clean Ir(111), surface Ir atom (bonded to 9 Ir, and to Mo of the adsorbate; level with the adsorbate-free surface's top heavy atom) beside intact adsorbed MoCl5, coverage 0.98 × 10¹⁴ cm⁻² | r2SCAN+rVV10 (remark: may be in another magnetic state) | shortest bond length Ir-Ir 2.67 Å | longest bond length Ir-Ir 2.79 Å | bond length Ir-Mo (to the adsorbate) 2.50 Å